Simulation summary

| Crystal | System | Functional | Remark | Change in adsorption energy from the clean surface (positive if weaker) [eV] |
|---|---|---|---|---|
| SiF adsorbed on the Si-terminated C54-TiSi2(111) surface precovered with 17.6 Si atoms/nm² | lateral cell area: 1.36 nm² | optB88-vdW//rev-vdW-DF2 | the same calculation in rev-vdW-DF2 missed its lab check on clean surfaces; the surface itself rearranges; the layer rearranges into a lower form than its reference; an adsorbed state may be short-lived; the layer has a lower arrangement that the search missed; the search may have missed a lower arrangement of the layer | -0.69 |
| Zn(C2H5)2 adsorbed on the Mo(110) surface precovered with 3.6 × 10^14 C2H5/cm² | lateral cell area: 1.12 nm² | rev-vdW-DF2 | this method missed its lab check on clean surfaces; the layer rearranges into a higher form than its reference, and a lower one may exist; an adsorbed state may be short-lived; it may split as it lands | 0.48 |
| H2 adsorbed on Ru(0001) precovered with 1.3 dmbd per nm² | 1.59 nm² cell, dmbd: 2,3-dimethylbutadiene | r²SCAN+rVV10//rev-vdW-DF2 | the same calculation in rev-vdW-DF2 missed its lab check on clean surfaces; it may split as it lands; the clean surface's cell may differ in width | 0.06 |
| Al(C2H5)3 on chlorine-covered, Al-terminated θ-CuAl2(001) (Cl coverage 8.2 nm⁻²) | lateral cell area: 1.46 nm² | rev-vdW-DF2 | this method missed its lab check on clean surfaces; the surface itself rearranges; it binds differently on the clean surface | 0.57 |
| SiH3(ads) on Si-precovered Ir(111) with an Si areal density of 7.8 × 10^14 cm⁻² | lateral cell area: 1.03 nm² | rev-vdW-DF2 | this method missed its lab check on clean surfaces; an adsorbed state may be short-lived | 0.37 |
| atomic O adsorbed on Rh(111) precovered with 5.7 CO per nm² | 1.57 nm² cell | r²SCAN+rVV10//rev-vdW-DF2 | the same calculation in rev-vdW-DF2 missed its lab check on clean surfaces; the slab's lower magnetic state isn't used; the clean surface's cell may differ in width | 0.23 |
| SiH3SiHSiH3(ads) on CoSi2(111) with Si termination and a precoverage of 16.1 Si/nm² | lateral cell area: 1.12 nm² | r²SCAN+rVV10//rev-vdW-DF2 | the same calculation in rev-vdW-DF2 missed its lab check on clean surfaces; a bond is so stretched that an adsorbate may be little more than its pieces; an adsorbed state may be short-lived | 0.92 |
| SiH3N(CH3)2_ad on the NiSi(111) facet terminated by both Ni and Si and already bearing CH2CHCH2 at a surface density of 1.7 nm⁻² | lateral cell area: 1.16 nm² | RPBE//rev-vdW-DF2 | the same calculation in rev-vdW-DF2 missed its lab check on clean surfaces; an adsorbed state may be short-lived; it may split as it lands; it binds differently on the clean surface | 0.44 |
| Al(CH3CH(CH2)CH3)3 adsorbed on Al/Ni-terminated NiAl(110) precovered with 3.0 (Cp) per nm² | lateral cell area: 1.64 nm² | optB88-vdW//rev-vdW-DF2 | the same calculation in rev-vdW-DF2 missed its lab check on clean surfaces; it may split as it lands; an adsorbed state may be short-lived; it binds differently on the clean surface | -0.03 |
| SiHI2 adsorbed on the silicon-terminated (112) face of tetragonal MoSi2 already carrying 16.9 silicon adatoms per square nanometer | lateral cell area: 1.24 nm² | RPBE//rev-vdW-DF2 | the same calculation in rev-vdW-DF2 missed its lab check on clean surfaces; the surface itself rearranges; the layer rearranges into a lower form than its reference; an adsorbed state may be short-lived; the layer has a lower arrangement that the search missed | 0.22 |
| SiH2I2 adsorbed on Si-terminated PtSi(011) (axes b < a < c) precovered with 3.8 CH2CHCH2 per nm² | lateral cell area: 1.58 nm² | rev-vdW-DF2 | this method missed its lab check on clean surfaces; it binds differently on the clean surface | 0.06 |
| AlH(CH3)2F adsorbed on the Al-terminated RuAl(100) surface pre-covered by 13.0 F nm⁻² | lateral cell area: 1.07 nm² | optB88-vdW//rev-vdW-DF2 | the same calculation in rev-vdW-DF2 missed its lab check on clean surfaces; the surface itself rearranges; the layer rearranges into a higher form than its reference, and a lower one may exist; it binds differently on the clean surface | 1.88 |